First-principles data

1. scandium indium oxide ScInO3 (space group R32): DFT-r2SCAN hole effective mass (harmonic mean over directions) 1.420 m_e